First-principles data

With hybrid DFT (HSE06), we obtain for a (110)-oriented surface of ferroelectric KH2PO4 (outermost layer H, subsurface HO2, from the bulk band edges) a CBM depth below vacuum of 0.6 eV. Calculations on a (101)-oriented surface of magnesium beryllium sulfide MgBeS2 (space group I-42d, #122) (outermost layer half a layer of S, subsurface Mg) with DFT (r2SCAN) yield an outward relaxation of surface S atoms relative to the slab center of 0.16 Å. With DFT (r2SCAN), we obtain for a (100)-oriented surface of chromium arsenide Cr4As3 (space group Cm, #8) (outermost layer As, subsurface Cr and CrAs) a work function of 4.8 eV. Calculations on the (001) surface of tetragonal LaOF (space group P4/nmm) (ending in half a plane of F over La) with DFT (r2SCAN) yield a depth of empty surface states below the conduction band minimum of 0.27 eV and a direction-averaged surface stress (tensile positive) of 0.5 N/m. Calculations on the Sb_{Sn}-Sb_{Sn} complex in cassiterite (SnO2) with DFT (r2SCAN) yield an E_bind ((Sb_{Sn}–Sb_{Sn})[2+] formed from Sb_{Sn}[+] + Sb_{Sn}[+], positive if bound) of -0.37 eV. With r2SCAN+rVV10 with HSE06 band edges, we obtain for Ba on Y's site in Ba2YAlSe5 (space group P-1) a PL FWHM (300 K, electron capture, initial charge 0) of 0.44 eV. Calculations on a (101)-oriented surface of C28H22CuN8O6 (space group P-1, #2) (outermost layer H (out of CuH6O2), subsurface H (out of H2O), CH (out of C2H3), CN (out of C2N), N, C2H (out of C3H2), half a layer of C, CH, half a layer of C, N, CH (out of C3H2), C2N, C (out of C2N), CH2 (out of C2H3), C, CO, HO (out of H2O), CuH5O2 (out of CuH6O2) and H2O, from the bulk band edges) with hybrid DFT (HSE06) yield a CBM depth below vacuum of 1.9 eV. Calculations on a (101)-oriented surface of TaSiAs (space group P4/nmm, #129) (outermost layer As, subsurface Si) with DFT (r2SCAN) yield a direction-averaged surface stress (tensile positive) of 2.4 N/m. Calculations on a (10-11)-oriented surface of bismuth indium telluride BiInTe2 (space group R-3m, #166) (outermost layer half a layer of In, subsurface Te) with r2SCAN+rVV10 yield a direction-averaged surface stress (tensile positive) of 0.3 N/m. With r2SCAN+rVV10 with HSE06 band edges, we obtain for a V_{Nb} center in Nb3TeI7 (space group P3m1, #156) (in equilibrium with the host's decomposition products) (remark: further charges may be stable) an E_form at the VBM (q = -1) of 3.24 eV and an E_form at the VBM (q = -2) of 4.55 eV. Calculations on a (100)-oriented surface of TlNdP2S7 (space group P2_1/c, #14) (outermost layer Tl, subsurface 2 S, from the bulk band edges) with r2SCAN+rVV10 (remark: 4f levels left out) yield a valence band maximum below the vacuum level of 6.1 eV. Calculations on interstitial H in La3Au3Bi4 (space group I-43d) with r2SCAN+rVV10 with HSE06 band edges (remark: further charges may be stable) yield an E(−/+) - E_VBM of 0.68 eV and an E_CBM - E(−/+) of 0.09 eV. With hybrid DFT (HSE06), we obtain for the Nb_{Ti}-Al_{Ti} complex in anatase (TiO2) (remark: the host may rearrange around Al_Ti–Nb_Ti(+2); another spin is within 0.1 eV) a μ_spin(q = +2) of 2 μ_B. With hybrid DFT (HSE06), we obtain for La on Hg's site in MgHgS2 (space group P3m1) an E(0/+) - E_VBM of 1.71 eV and an E_CBM - E(0/+) of 0.02 eV. Calculations on Hf on Ga's site in zinc-blende GaAs (space group F-43m) (in the growth that favours it most) with r2SCAN with HSE06 band edges yield an energy of defect formation with the Fermi level at the gap centre of 2.00 eV. Calculations on a C_{O} center in ZnSe2O5 (space group Pbcn, #60) (crystallographic site 4c, frac. coords. [0, 0.43, 0.25]) with r2SCAN with HSE06 band edges (remark: further charges may be stable) yield an E_ZPL (electron capture, initial charge -1) of 2.25 eV, a lattice reorganization energy λ (e⁻ capture, initial q = -1) of 1.19 eV, a mean phonon energy ħω for electron capture at q = -1 of 44 meV, a lower bound on the HR factor for electron capture at charge -1 of 27.1, a classical barrier for electron capture by multiphonon emission at a center of charge -1 of 0.24 eV and an emission peak energy for radiative electron capture in charge state -1 of 1.06 eV. With hybrid DFT (HSE06), we obtain for a Cl_{i} center in AlICl6 (space group P2_1, #4) (remark: From another starting structure this defect rearranged the whole cell, so a lower form exists, its energies are upper limits, and its levels may be wrong) an E(0/+) - E_VBM of 1.20 eV, an E_CBM - E(0/+) of 2.22 eV, an E(−/0) - E_VBM of 1.58 eV and an E_CBM - E(−/0) of 1.84 eV. With DFT (r2SCAN), we obtain for a (210)-oriented surface of ordered Ba0.25Sr0.75O (space group Pm-3m, #221) (outermost layer BaO (out of BaSrO2), subsurface Sr2O2, from the bulk band edges) a valence band maximum below the vacuum level of 2.9 eV. With r2SCAN+rVV10, we obtain for LiCrP2S6 (space group C2/c) a magnetization M of 0.0 Bohr magnetons per atom. Calculations on a F_{O} center in lithiowodginite (LiTa3O8) (at (0.15, 0.05, 0.06), Wyckoff 8f, defect E_form minimized over allowed chemical potentials) with r2SCAN with HSE06 band edges (remark: further charges may be stable) yield an E_form at the VBM (q = +1) of -3.80 eV and an E_form at the VBM (q = 0) of 0.81 eV. With DFT (r2SCAN), we obtain for a (111)-oriented surface of Mg2RhPt intermetallic (space group Fm-3m, #225) (outermost layer Mg, subsurface Pt) a work function of 3.4 eV. Calculations on CeNCl (space group R-3m, #166) with r2SCAN+rVV10 yield a Ce–N nearest-neighbor distance of 2.28 Å and a Ce–Cl nearest-neighbor distance of 2.88 Å. With DFT (r2SCAN), we obtain for a (100)-oriented surface of YAlGeO5 (space group Pbam, #55) (outermost layer half a layer of Al2O2, subsurface 2 O) a surface energy per unit area of 1.9 J m-2. Calculations on a (10-12)-oriented surface of Pb5(PO4)3Cl (space group P6_3/m, #176) (outermost layer O (out of Pb2O), subsurface half a layer of Pb2O2, O, half a layer of Pb2P2O2, half a layer of Pb2O2, 2 Pb (out of Pb2O) and O, from the bulk band edges) with DFT (r2SCAN) yield a CBM depth below vacuum of 2.5 eV. With DFT (r2SCAN), we obtain for a (211)-oriented surface of LiSr4B3N6 (space group Im-3m, #229) (outermost layer half a layer of N, subsurface half a layer of Sr2B2, N, half a layer of N and LiSr2B) a position of filled surface states above the valence band edge of 0.24 eV, a depth of empty surface states below the conduction band minimum of 0.11 eV and a direction-averaged surface stress (tensile positive) of 0.1 N/m. Calculations on a neutral V_{K} center in potassium tantalum chloride K2Ta3Cl9 (space group C2/m, #12) (under potassium-rich conditions) with r2SCAN+rVV10 yield a ΔE_f of 3.3 eV. With DFT (r2SCAN), we obtain for a neutral v_{P} center in niobium vanadium phosphide NbVP (space group Pnma, #62) (under phosphorus-rich conditions) a ΔE_f of 3.9 eV. Calculations on the K_{i}-Al_{Si} complex in low quartz (SiO2) with hybrid DFT (HSE06) (remark: the host may rearrange around Al_Si–K_i(-2); some electrons of Al_Si–K_i(-2) may be the host's own) yield an E(2−/0) - E_VBM of 7.21 eV and an E_CBM - E(2−/0) of 0.57 eV. Calculations on the (111) surface of ScMgCo4 (space group F-43m) (ending in Mg over 3 Co) with DFT (r2SCAN) yield a work function of 3.1 eV. Calculations on a (010)-oriented surface of La2SiO4Se (space group Pbcm, #57) (outermost layer La, subsurface 2 O) with DFT (r2SCAN) yield an outward relaxation of surface La atoms relative to the slab center of -0.32 Å. With DFT (r2SCAN), we obtain for the (100) surface of LaRhC2 (space group P41) (ending in La2C over Rh2C3) a direction-averaged surface stress (tensile positive) of 0.6 N/m. With r2SCAN+U, we obtain for the (100) surface of Sr2Co(PO4)2 (space group P21/c) (ending in O over Sr, from the bulk band edges) a CBM depth below vacuum of 1.7 eV.